Within DD-r2SCANH with spin-orbit coupling, BaSrNH in R3m, rhombohedral is found to have an excess of the least direct gap over the band gap by DD-r2SCANH of 0.21 eV. KCaF3 in Pnma was studied in DD-r2SCANH, where its excess of the least direct gap over the band gap by DD-r2SCANH equals 0.02 eV. Within DD-r2SCANH with spin-orbit coupling, CaGeN2 in I-42d is found to have an excess of the least direct gap over the band gap by DD-r2SCANH of 0.00 eV. Within DD-r2SCANH, Li5H4F in R3m is found to have an excess of the least direct gap over the band gap by DD-r2SCANH of 0.12 eV. Within DD-r2SCANH with spin-orbit coupling, RbMo2SbO8 in Cc, monoclinic is found to have an excess of the least direct gap over the band gap by DD-r2SCANH of 0.04 eV. Within DD-r2SCANH with spin-orbit coupling, Na3SbS3 in R3m is found to have an excess of the least direct gap over the band gap by DD-r2SCANH of 0.25 eV. Within DD-r2SCANH with spin-orbit coupling, defect chalcopyrite mercury gallium selenide in I-4, tetragonal is found to have an excess of the least direct gap over the band gap by DD-r2SCANH of 0.00 eV. Sr2AlSbO6 in I4/m was studied in DD-r2SCANH with spin-orbit coupling, where its excess of the least direct gap over the band gap by DD-r2SCANH equals 0.00 eV. MgPdF6 in R-3, rhombohedral was studied in DD-r2SCANH with spin-orbit coupling, where its excess of the least direct gap over the band gap by DD-r2SCANH equals 0.00 eV. Within DD-r2SCANH with spin-orbit coupling, TlCuZrS3 in Cmcm, orthorhombic is found to have an excess of the least direct gap over the band gap by DD-r2SCANH of 0.02 eV. Within DD-r2SCANH with spin-orbit coupling, LaLuF6 in P-6 is found to have an excess of the least direct gap over the band gap by DD-r2SCANH of 0.09 eV. ScAcO3 in R-3c, rhombohedral was studied in DD-r2SCANH with spin-orbit coupling, where its excess of the least direct gap over the band gap by DD-r2SCANH equals 0.00 eV. bismuth chloride in P6_3/m, hexagonal was studied in DD-r2SCANH with spin-orbit coupling, where its excess of the least direct gap over the band gap by DD-r2SCANH equals 0.26 eV. Within DD-r2SCANH with spin-orbit coupling, CaTaO2N in Cmc21 is found to have an excess of the least direct gap over the band gap by DD-r2SCANH of 0.35 eV. SrHgO2 in R-3m, rhombohedral was studied in DD-r2SCANH with spin-orbit coupling, where its excess of the least direct gap over the band gap by DD-r2SCANH equals 0.21 eV. Sr2(TeO3)Br2 in P1, triclinic was studied in DD-r2SCANH with spin-orbit coupling, where its excess of the least direct gap over the band gap by DD-r2SCANH equals 0.11 eV.